When the etch step (*N)2(*NH)Si(OCH3) + HCl(g) → (*N)2SiCl(OCH3)···*NH2 (HCl adding across the Si-N back bond (to *NH)) on β-Si<sub>3</sub>N<sub>4</sub>(0001) with 6.0 × 10¹⁴ NH<sub>2</sub>/cm² and 6.0 × 10¹⁴ NH/cm² (cell area 1.50 nm²) is calculated with r2SCAN+rVV10 (remark: a proton is already shared or passed in the adsorbed state), the zero-point energy correction to the adsorption energy prior to reaction is 0.14 eV.

When the ligand transfer Cl* + Al(CH3)3 → CH3* + AlCl(CH3)2, which hands CH3 to a top Cu atom (originally bonded to 3 Cl) on CuCl (110) (1.60 nm² supercell) is calculated with r2SCAN+rVV10 (remark: the whole slab distorted, so it may not be the real surface), the ZPE correction to the adsorption energy before reaction is 0.06 eV.

When the ligand transfer F* + SiHCl(CH3)2 → H* + SiFCl(CH3)2, which hands H to a top Li atom (originally bonded to 5 F) on LiF (100) (1.18 nm² supercell) is calculated with r2SCAN+rVV10, the ZPE correction to the adsorption energy before reaction is 0.01 eV.

We ran r2SCAN+rVV10 on the reaction CBr4(g) → CBr3* + Br* (dissociative adsorption) at the two atoms of one dimer (bare As and bare As) on clean GaAs(001)-β2(2×4) (the dimer is a top one, 2.55 nm² cell) (remark: the adsorbed state is at another site) and found that its ZPE correction to the adsorption energy of the unreacted adsorbed state is 0.00 eV.